DFT results

Formula; System; Theory; Remark; Result
In-Ga-Zn oxide (amorphous, 2:3:1 metal atomic ratio); 12 Zn atoms, quenched, defect-free, sample ID 7; HSE06 on r2SCAN geometries; "such values missed their lab check; a learned potential made the glass"; "mean abs(C_Q) of Zn-67 over all sites 19.7 MHz; ⟨abs(C_Q)⟩ of ⁶⁷Zn over the 7 sites with 4 Zn–O bonds each 18.6 MHz; ⟨abs(C_Q)⟩ of ⁶⁷Zn over the 5 sites with 5 Zn–O bonds each 21.3 MHz"
SiH2Cl2 adsorbed on bare β-Si3N4(10-10); coverage 0.76 per nm², intact; r2SCAN+rVV10; at best metastable, as a reacted form is lower in r2SCAN+rVV10; "net Bader charge of the adsorbate 0.01 e; VL shift upon adsorption -0.58 eV"
gaseous TaH3(CH3)Cp; -; ωB97X-D3(BJ); -; electric dipole magnitude 3.65 D
borophosphosilicate glass with three B and two P to 14 Si (modelled as Si28B6P4O75); reaction B-O + CH3OH → B-OCH3 + H-O of one molecule with one B-O bond, at one 1.35 Å bond picked for a low product, with the attacked B bonded to 3 O, and the leaving O to 1 B and 1 Si at an angle of 155° to the bond, in the product; r2SCAN+rVV10; "the glass is a bond-switching model; other bonds change too"; "net Bader charge of the boron atom under attack 2.42 e; AIM charge on the departing oxygen atom -1.51 e; net atomic charge of the molecule's O from Bader analysis -1.38 e; Bader charge on the transferred H atom 0.70 e"